Within r2SCAN meta-GGA, RbAgSiH₆ in P312 is found to have an E_f of 0.1 eV atom⁻¹.
V₅Mn₄Cu intermetallic in P4/mmm was studied in vdW-DF-cx, where its DOS within ~0.2 eV of EF equals 0.560 states/eV per atom.